DFT results

L21 AlCu2Mn
functional: HSE12s
DOS within ~0.4 eV of EF: 0.257 states/eV per atom
spin polarization around the Fermi energy: -19.57 %
largest local spin magnetic moment μ_spin: 4.494 μB
experiment: ordered moment = 4 μB (Heusler, for Mn)

SnCdRb2Te4 (I-42m)
functional: PBEsol
lowest zone-center optical phonon frequency (negative if imaginary): 36.12 cm⁻¹

FeW3B3 (Cmcm), vanadium substitutional on W (15-fold site), 1 in 18
functional: r2SCAN+SOC
DOS within ~0.4 eV of EF: 0.496 states/eV per atom

Ga5Mn6 (P63/mmc), neutral Ga vacancy (next to 2 Ga and 6 Mn), 44-atom cell, Ga-rich
functional: r2SCAN+rVV10
remark: doubtful: it includes the strain energy of another functional's geometry
formation energy: 0.92 eV

Ba4SbAs3 (P1)
functional: PBEsol
DOS within ~0.4 eV of EF: 0.268 states/eV per atom
energy of mixing ΔE_mix (reference states: BaSb and BaAs, both in space group C2/m): 17.57 meV atom⁻¹

AlZn2AgLa4 (C2/m)
functional: PBEsol
DOS within ~0.4 eV of EF: 0.926 states/eV per atom

BiRuSc2 (P4/mmm), (110) surface, 6.9 Å film
functional: HSE06
WF: 3.75 eV

SnMo2WS8 (P-6m2)
functional: HSE06+D3(BJ)
calculated largest gap near EF: 0.499 eV
calculated energy of the lowest unoccupied state relative to the highest occupied state: 0.499 eV

InGa3As4 (Pm-3m)
functional: HSE06
remark: doubtful: the cell and its end members may not have kept one structure
energy of mixing ΔE_mix (reference states: InAs and GaAs, both in space group Fm-3m): 33.62 meV atom⁻¹

AuAg3Rb2Cs2S2Se2 (P1)
functional: HSE06
remark: doubtful: the cells may differ in a second way, such as a distortion that only some of them made, so their differences needn't come from the stated change
average electron effective mass: 0.53 m₀

In4SbSe3 (I4/mmm), (100) surface, 5.9 Å film
functional: PBEsol
WF: 4.41 eV

ZrHf4Se10 (C2/m), freestanding sheet, 1 layer
functional: r2SCAN+D3(BJ)
energy of cleavage: 0.33 J/m²

clinocervantite (diantimony tetroxide), (001) surface, 6.5 Å film
functional: r2SCAN
remark: doubtful: it includes the strain energy of another functional's geometry
surface energy σ: 1.41 J/m²

In3Sr9O2 (P-3), Pb substitutional on In (site 1 of 2), 1 in 9
functional: WC
DOS within ~0.4 eV of EF: 0.756 states/eV per atom

Al2In3As5 (C2/m), neutral In vacancy (site 2 of 2), 30-atom cell
functional: r2SCAN
average outward relaxation of the first-neighbor shell around the defect: 0.075 Å
maximum host-atom displacement: 0.104 Å

FeCoSi (P-62m), neutral Fe vacancy, 27-atom cell, from the pure elements
functional: r2SCAN
formation energy: 1.48 eV